a single Ir adatom on Ir(111) with Ga in a quarter of its top layer; r2SCAN+rVV10 (remark: the added element's arrangement is assumed); energy change when the adatom swaps with a surface atom -2.005 eV
ordered InAs0.25P0.75 (P-43m, cubic), interstitial molybdenum atom, alloy with an ordered atomic arrangement; DD-RSH-CAM (remark: a lower state may be missing; unreliable, as a larger cell changes the relaxation energy greatly; this method missed its lab check on levels); reorganization energy for electron capture by the q = +3 defect 0.16 eV; mean phonon energy ħω for electron capture at q = +3 19 meV
NiAl (Pm-3m, cubic), Cl_{i} migration, HCl and H2 partial pressures of 1 bar each, dilute-solution approximation, compound formation neglected; r2SCAN + harmonic transition-state theory (remark: not checked against measurements; the small cell strains the interstitial, raising its energy; the small cell strains the saddle, raising its energy); log₁₀ of the permeability Φ (atoms m⁻¹ s⁻¹) at 100 °C -77.5; log₁₀ of the permeability Φ (atoms m⁻¹ s⁻¹) at 400 °C -35.2; log₁₀ of the permeability Φ (atoms m⁻¹ s⁻¹) at 800 °C -15.5
SiO2 on Si3N4, Si dangling bond (backed by three N) (charge -1; 6.9 Å into the amorphous Si3N4 from the interface; nearest its centre are Si at 0.0 Å, N at 1.8 Å and N at 1.9 Å) in a stack; PBEsol on HSE06 geometries (remark: atoms' shifts narrowly missed their lab check; one small model of the interface); defect-induced initial-state N 1s core-level shift for one atom 3.3 Å from the defect center -0.60 eV; defect-induced initial-state Si 2p core-level shift for one atom 3.4 Å from the defect center -0.39 eV; defect-induced initial-state Si 2p core-level shift for one atom 3.5 Å from the defect center -0.41 eV; mean initial-state N 1s core-electron binding energy shift (ΔCEBE) induced by the defect on 2 atoms lying 3.6 Å from its centre -0.45 eV
the aqueous conversion of [WO(C6H6O7)(OH)2] (distorted octahedral, singlet, ligand bound by 1 alcohol O and 2 carboxyl O, protonated at carboxyl O ×2) to [WO(C6H6O7)(OH)2(H2O)] (octahedral, singlet, ligand bound by 1 alcohol O and 1 carboxyl O, protonated at carboxyl O ×2), balanced by liquid water; ligand, in any protonation state: citrate; LC-ωPBE-D3(BJ)/SMD//B3LYP-D4 with no outer waters (remark: not checked against measurements); ΔG° at 25 °C 25.9 kJ/mol
the reactant complex of the gas-phase oxidative addition Mo(CH2CHCH2)Cp(CO) + H2O → MoH(CH2CHCH2)Cp(OH)(CO), singlet; ωB97X-D3(BJ); S − S(separated reactants) at 298 K and 1 bar -146.5 J/(mol K); net charge of the first reactant fragment from Hirshfeld population analysis -0.19 e
Ru(0001) (clean surface), reaction MoF6 → MoF5* + F*, 1.01 nm² periodic slab, gas held at 10 Pa; transition-state theory on rev-vdW-DF2//r2SCAN+rVV10 (remark: this method missed its lab check on sticking probabilities); log10 of the net turnover frequency in s⁻¹ at 150 °C, neglecting competing reactions 4.2; log10 of the net turnover frequency in s⁻¹ at 250 °C, neglecting competing reactions 4.2; log10 of the net turnover frequency in s⁻¹ at 350 °C, neglecting competing reactions 3.0; log10 of the net turnover frequency in s⁻¹ at 450 °C, neglecting competing reactions 0.8
layered hexagonal (held flat) ZnO, clamped to the wurtzite phase's (0001) plane at -1% biaxial strain; r2SCAN+rVV10; Bader charge of Zn (average) 1.31 e; Bader charge of O (average) -1.31 e
gas-phase dissociative electron attachment e⁻ + SiMe3Cl → SiMe3 + Cl⁻; CCSD(T)//ωB97X-D3(BJ) (remark: not checked against measurements); thermochemical threshold at 0 K 1.51 eV
a-SiO2 with a surface OH coverage of 4.1 per nm², MoOF4 adsorbed on a full inhibitor layer of (dimethylamino)trimethylsilane (bound by SiMe3(NMe2) + H* → SiC3H9* + C2H7N; 2.8 per nm²), 1.45 nm² of surface per supercell; r2SCAN+rVV10 (remark: not checked against measurements; one patch of a glass that a learned potential made; the slab has a lower form); non-dissociative adsorption energy (negative if bound) -0.51 eV
H⁻ production by DEA to gas-phase SiH3(NCO) with SiH2(NCO) as the neutral fragment; r2SCAN-D4//ωB97X-D3(BJ) (remark: not checked against measurements); thermochemical threshold at 0 K 3.02 eV
the aqueous cleavage of the Ti-N bond of Ti(OH)3-NHTi(OH)3 (a cluster model of the oxidised surface of a nitride of Ti) by acid hydrolysis with H3O⁺, 3 further explicit waters, etchant at 1 mol/L, hydrolysis; ωB97M-V/C-PCM//B3LYP-D4 (remark: this method missed its lab check; includes the metal's uptake of water; the metal may hold too few waters; forms with a further bridge, which can be much lower, were left out); free energy of the pre-reaction complex with respect to the isolated reactants at 25 °C -43.2 kJ/mol; ΔGTS relative to the free reactants for Ti–N bond scission at 25 °C -14.3 kJ/mol; Gibbs free energy change from the separated reactants to the product complex at 25 °C -88.4 kJ/mol
interstitial O2 molecule in amorphous In-Ga-Zn oxide (In:Ga:Zn = 1:1:4), at a site beside a void where it rests at charge 0 as a triplet O2 molecule, with O bonded to Zn at 2.41 Å, and O bonded to Zn at 2.22 Å, Fermi level at the conduction band minimum, against O2 gas; DD-PBE0 (remark: a learned potential made the glass; not checked against measurements, and a related check on crystals missed; without dispersion; one site in one model); defect formation energy, q = 0 0.80 eV; defect formation energy, q = -1 -0.56 eV; defect formation energy, q = -2 -0.87 eV
AlMe2Cl adsorbed on bare monoclinic ZrO2(001), adsorbed without dissociation, 0.93/nm²; rev-vdW-DF2//r2SCAN+rVV10 (remark: not checked against measurements; the surface is metastable, as it has a lower form; at best metastable, as a reacted form is lower in r2SCAN+rVV10; a bond of the surface opens); ΔE_ads relative to ½ [Al(CH3)2Cl]2(g) -2.15 eV
AlN(0001) with 0.75 ML NH2 and 0.25 ML NH3 together capping every top Al atom, surface N atom (bonded to 3 H and Al; donating 2 H bonds to N, donating an H bond to O; 0.1 Å below the adsorbate-free surface's top heavy atom) beside reacted acetic acid (split into C2H3O2 (with no bond to the surface) and H (on N)), 1.00 nm⁻² coverage; r2SCAN on r2SCAN+rVV10 geometries (remark: the slab has an unscreened polarization field; other products may be lower); ground-state Bader charge of N -1.54 e; Bader atomic charge q(N) in the core-hole final state, hole charge counted -1.43 e
Si(111), with one H on each top Si atom, etch step (*Si)3SiH + HBr(g) → (*Si)3SiBr + H2(g) (HBr replacing H), 1.15 nm² cell; transition-state theory on rev-vdW-DF2//r2SCAN+rVV10 (remark: r2SCAN+rVV10 missed its lab check on barriers); log10 of the rate per vacant site in s⁻¹ for barrier crossing from the gas phase, 1 Torr and 25 °C -14.0; log10 of the rate per vacant site in s⁻¹ for barrier crossing from the gas phase, 1 Torr and 250 °C -6.7; log10 of the rate per vacant site in s⁻¹ for barrier crossing from the gas phase, 1 Torr and 600 °C -2.7; lg(k/s⁻¹) at 25 °C, reactant already adsorbed -6.6
SnI2⁺(g) dissociating from its rearranged geometry to SnI(g) and I⁺(g); ωB97M-V//ωB97X-D3(BJ) (remark: not checked against measurements); dissociation energy D_0 4.09 eV
dissociative electron capture by SnH3(SH) in the gas phase giving SnH3 + SH⁻; r2SCAN-D4//ωB97X-D3(BJ) (remark: not checked against measurements); thermochemical threshold at 0 K 0.79 eV
bare rutile TiO2(110), ligand transfer O* + SO2Cl2 → O-SO2Cl* + Cl*, which hands Cl to a top Ti atom (originally bonded to 5 O), 1.15 nm² cell; RPBE//r2SCAN+rVV10 (remark: not checked against measurements; a higher saddle may lie on the way; sensitive to the slab's thickness; the barrier may be largely the molecule's release from another site); energy barrier from the adsorbed state 1.59 eV; transition-state energy vs. reactants at infinite separation 1.85 eV; Ea,rev 2.60 eV; max_(i<j) (Ej − Ei) along the reaction path 1.85 eV
reaction MoCp2* + O* → Mo(Cp)* + cyclo[CH(O)CHCHCHCH]* on Mo(110); optB88-vdW//rev-vdW-DF2 (remark: the same calculation in rev-vdW-DF2 missed its lab check; only an estimate, as no saddle converged); E_act vs. separately adsorbed reactants 1.99 eV
CuInP2S6-type monolayer CuInP2S6, relaxed from a polar start, dipole pointing up; r2SCAN+rVV10 (remark: this method missed its lab check; another form is lower than the polar one); height of the mobile cation above the layer's middle 1.361 Å
gaseous MgCp2(NMe3); PBE0-D3(BJ); smallest Mg-C interatomic distance, central atom to ligand 2.385 Å; maximum Mg-C distance between the central atom and its ligands 2.471 Å; d(Mg-N), centre to ligand 2.479 Å; IAO charge on the central Mg 1.74 e; q_Bader(Mg), central atom 1.73 e
a-InGaZnO4 (cooling rate 3 K/ps), In atom (bonded to 5 O; 3.17 Å from the defect) at an O vacancy holding two H (charge 0; as two H on metals; the missing O was bonded to 1 In, 1 Ga and 1 Zn; nearest metals Zn at 2.1 Å, In at 2.1 Å, Zn at 2.7 Å, Ga at 3.0 Å and Ga at 3.1 Å); r²SCAN (remark: such values missed their lab check, which had only other elements; a learned potential made the glass); indium-115 quadrupolar coupling C_Q 284 MHz; asymmetry parameter of the nuclear quadrupole interaction 0.42
the aqueous cleavage of the Si-Si bond of SiH3-SiH3 (a cluster model of silicon) by water (helped by NH3), 3 further explicit waters, etchant at 1 mol/L, associative path; ωB97M-V/SMD//B3LYP-D4 (remark: this method missed its lab check); Gibbs free energy change from the separated reactants to the product complex at 25 °C -51.2 kJ/mol